Simulation summary

* ScInSnF6 in P3, no. 143: r2SCAN+rVV10 (remark: doubtful) ΔE_f -3.1 eV atom⁻¹
* Zr2TaFe(110) surface in P4mm, no. 99, 8.8 Å slab: HSE06 hybrid DFT total magnetic moment per atom 0.2 Bohr magnetons per atom
* Zn3CdHg6S2Te8 in Cm, no. 8: r2SCAN meta-GGA ΔE_f -0.3 eV atom⁻¹
* Co3In2O8(110) surface in C2/m, no. 12, 9.9 Å slab: r2SCAN meta-GGA total magnetic moment per atom 0.2 Bohr magnetons per atom
* As in P-3m1, sheet, 1 layer: r2SCAN+D4 energy of cleavage 0.2 J/m^2
* LaY2Fe2Ni7 in C2, no. 5: BEEF-vdW (remark: doubtful: it includes the strain energy of another functional's geometry) ΔE_f -0.3 eV atom⁻¹
* Cu2Bi2O2SSe in P4mm: DFT-LDA (remark: doubtful: the gap is so narrow that the bands may be inverted) orientationally averaged effective hole mass (harmonic average) 0.491 m_0
* MgZn2SSe2 in I-4m2, (100) surface, 7.9 Å film: HSE03 theoretical VBM–CBM gap 3.1 eV
* Cs2HgSnTe4 in I-42m, no. 121: r2SCAN meta-GGA ΔE_f -0.7 eV atom⁻¹
* MoWCo4Ni2 in Cmmm, no. 65: r2SCAN+rVV10 V/N 11 Å³ per atom
* MgAu4Zn2Al in R-3m, Pb substituting for Al, 1 in 4: rev-vdW-DF2 density of electronic states g(E) within roughly 0.4 eV on either side of the Fermi level 0.262 states/eV per atom
* Ba5Sr2Au2(11-20) surface in P-3m1, no. 164, 8.9 Å slab: GGA-PBEsol surface energy γ 0.4 J/m^2
* CdZn4S5 in Cm, no. 8, neutral sulfur vacancy (V(S)) (site 2 of 5), 30 atoms per supercell: r2SCAN meta-GGA mean radial displacement of the defect's first coordination shell (positive outward) -0.208 Å, maximum atomic displacement in the host lattice 0.937 Å
* Hf6AuAs2 in P-62m: GGA-PBEsol V/N 19 Å³ per atom
* BaSr2Mg2In2 in R-3m: PET-MAD-S 1.6 (machine-learned potential) stiffness matrix element C44 16.86 GPa, Poisson's ratio from the Hill-averaged bulk and shear moduli 0.210, polycrystalline P-wave velocity 3.349 km/s, polycrystalline transverse sound velocity 2.030 km/s, Debye characteristic temperature from elastic data 202.9 K
* HfTi4C5 in I4/m, no. 87, neutral carbon vacancy (V(C)) (next to 1 Hf and 5 Ti), 40 atoms per supercell: optB88-vdW density of electronic states g(E) within roughly 0.4 eV on either side of the Fermi level 0.203 states/eV per atom